| Compound | Case | Functional | Remark | Result |
|---|---|---|---|---|
| SiO2(101) (α-cristobalite, 4.9 NH2/nm²) | reaction N-H* + Si2Cl6 → N-Si(SiCl3)Cl2* + HCl (first ligand exchange; SiCl3 = trichlorosilyl), surface cell area 1.63 nm² | RPBE//r2SCAN+rVV10 | r2SCAN+rVV10 missed its lab check on barriers; a higher saddle may lie on the way; the surface is metastable, as it has a lower form | ΔE‡ (from the adsorbed state) 0.46 eV; relative energy of the transition state (zero = separated reactants) 1.21 eV; reverse activation barrier measured from the adsorbed final state 0.30 eV; overall energy barrier including desorption (largest rise from any state to a later one) 1.21 eV |
| Si(100) 2×1 with both atoms of every dimer bearing one H | etch step (*Si)2(*SiH)SiH + HF(g) + H2O(g) → (*Si)2(*SiH)SiF + H2(g) + H2O(g) (HF replacing H, with H2O as the proton's relay), surface unit cell of 1.18 nm² | r2SCAN+rVV10 | this method missed its lab check on barriers | barrier height measured from the adsorbed state 1.09 eV; apparent activation barrier relative to the separated reactants 0.32 eV; reverse reaction barrier with the products still adsorbed 1.73 eV; overall barrier including desorption (largest rise from any state to a later one) 1.09 eV |
| amorphous Al2O3 with 7.2×10¹⁴ OH/cm² | reaction O-H* + Ru(EtCp)2 → O-Ru(EtCp)* + EtCpH (Ru(EtCp)2 = bis(ethylcyclopentadienyl)ruthenium) at a full inhibitor layer of acetic acid (bound by AcOH + OH* → C2H3O2* + H2O; 5.4 per nm²), 1.11 nm² surface unit cell | ωB97M-V//r2SCAN+rVV10 | not checked against measurements; crowded by its periodic images; from a constrained structure, not a true saddle; one patch of a glass that a learned potential made; the reference layer relaxed to a lower form; the slab has a lower form | barrier height measured from the adsorbed state 6.62 eV |
| (2×1)-reconstructed Si0.5Ge0.5(100) surface with each dimer atom terminated by one hydrogen atom | etch step (*Ge)(*GeH)(*Si)SiF + HF(g) + H2O(g) → (*GeH)(*Si)SiF2 + *GeH + H2O(g) (HF breaking the Si-Ge back bond, with H2O as the proton's relay), reactant geometry at Si: r(Si–F) = 1.61, r(Si–Si) = 2.36, r(Si–Ge) = 2.39 and 2.46 Å, scissile bond 2.39 Å, A_cell = 1.22 nm² | HSE06-D3(BJ)//r2SCAN+rVV10 with a ωB97M-V cluster correction | r2SCAN+rVV10 missed its lab check on barriers; a higher saddle may lie on the way; one random arrangement of the alloy; the saddle covers only a later part of the step | barrier height ΔE‡ above the adsorbed pre-reaction complex 1.23 eV; transition state energy ETS referenced to the free reactants 0.43 eV |
| bare Mo(110) | reaction iPrOH → C3H7O* + H* (by C-H scission; iPrOH = isopropanol), 1.12 nm² cell | r2SCAN+rVV10 | this method missed its lab check on barriers | barrier height measured from the adsorbed state 0.69 eV; ΔETS (vs. separated reactants) -0.51 eV |
| hydrogen-passivated (2×1) reconstruction of the germanium (001) surface, outside the reaction site | reaction SiH2* → Si* + H2(g) (elimination from an adsorbed fragment; the group's H leaves with one of its own H atoms) bridging the two atoms of one dimer (Ge and Ge), surface cell area 2.56 nm² | r2SCAN+rVV10 | not checked against measurements; a higher saddle may lie on the way; the saddle covers only part of the step | energy barrier 1.78 eV; reverse activation barrier measured from the adsorbed final state 0.30 eV |
| H-covered Si0.75Ge0.25(001)-2×1, coherently strained to Si (−1.0% in-plane strain) | reaction H* + H* → H2(g) (recombinative desorption) at neighbouring atoms of two dimers in one row (Si-H and Si-H), surface cell area 2.36 nm² | r2SCAN+rVV10 | this method missed its lab check on barriers; one random arrangement of the alloy | energy barrier 2.35 eV; reverse activation barrier measured from the adsorbed final state 0.05 eV; overall energy barrier including desorption (largest rise from any state to a later one) 2.35 eV |
| (0001) surface of β-Si3N4 terminated by NH2 (6.0 nm⁻²) and NH (6.0 nm⁻²) | etch step (*N)2(*NH)SiBr + HF(g) + H2O(g) → (*N)2SiBrF···*NH2 + H2O(g) (HF adding across the Si-N back bond (to *NH), with H2O as the proton's relay), 1.50 nm² supercell | r2SCAN+rVV10 | this method missed its lab check on barriers | barrier height ΔE‡ above the adsorbed pre-reaction complex 1.64 eV; transition state energy ETS referenced to the free reactants 0.38 eV |